Within TM, the (100) surface of CsSnSe3 in P-1 (17.7 Å film) is found to have an E$_{vac}$ − E$_{CBM}$ of 3.72 eV.
Within PET-OMAD-S (machine-learned potential), Ta3W3Al2 in R32 is found to have a second-order elastic constant C$_{44}$ of 110.6 GPa, a ν$_{H}$ of 0.305, a polycrystalline longitudinal sound velocity of 4.705 km/s, a v$_{t}$ (polycrystal) of 2.493 km/s and a Debye characteristic temperature from elastic data of 328.7 K.
Ag$_{7}$Pd$_{2}$Ca$_{3}$ in R$\bar{3}$m, no. 166 was studied in PBEsol, where its DOS near E$_{F}$ (about ±0.4 eV) equals 0.415 states/eV per atom, its VRH shear modulus G equals 30.81 GPa, its Young's modulus (Voigt–Reuss–Hill average) equals 82.29 GPa, its second-order elastic constant C$_{11}$ equals 128.2 GPa, its second-order elastic constant C$_{12}$ equals 62.95 GPa and its second-order elastic constant C$_{13}$ equals 57.80 GPa.
Within HSE06+D3(BJ), a neutral Ta-on-Sc antisite in ScTaO4 in P2/m (24-atom cell) (remark: doubtful: the moment doesn't fit the electron count, so bands are partly filled on this k-mesh) is found to have a theoretical widest band gap in the vicinity of the Fermi level of 4.077 eV, a theoretical occupied-unoccupied gap of 0.000 eV, a net spin magnetisation per cell of 1 μ_B and a largest local magnetic moment (spin contribution) of 0.639 μ_B.
The (11-20) surface of YZrHCl in R3m (3.5 Å film) was studied in PET-MAD-S 1.6 (machine-learned potential), where its γ$_{surf}$ equals 1.07 J m-2.
A Zr dopant on a Ta site in IrTaSi in Pnma, no. 62 (1-in-8 replacement) was studied in MACE-MPA-0 (machine-learned potential), where its substitution energy E$_{sub}$ equals -1.03 eV.
A two-dimensional structure of ordered In$_{0.5}$Ga$_{0.5}$Se in Pmma, no. 51 (2-layer stack) was studied in HSE06+D3, where its E$_{vac}$ − E$_{CBM}$ equals 4.02 eV.
Within SevenNet-0 (machine-learned potential), the MnMg$_{3}$O$_{4}$ (100) surface in I4/mmm, no. 139 (10.6-Å-thick slab) (remark: not the ground state) is found to have a γ$_{surf}$ of 0.70 J m-2.
Within HSE06, a neutral Ga-on-In antisite defect in Ga$_{3}$InP$_{2}$As$_{2}$ in P$\bar{4}$m2, no. 115 (32-site supercell) is found to have a theoretical widest band gap in the vicinity of the Fermi level of 1.500 eV and a theoretical occupied-unoccupied gap of 1.500 eV.
A two-dimensional structure of Hf$_{3}$Se$_{2}$ in I4/mmm, no. 139 (1-layer-thick film) was studied in rVV10, where its theoretical band gap equals 0.00 eV.
HgCd$_{4}$SeTe$_{4}$ in Cm, no. 8 was studied in r²SCAN+SOC, where its electron band mass equals 0.05 m_0.
Within optB88-vdW, the Zn$_{2}$AgPd$_{8}$ (010) surface in Immm, no. 71 (10.3-Å-thick slab) (remark: doubtful: it includes the strain energy of another functional's geometry) is found to have a γ$_{surf}$ of 1.63 J m-2.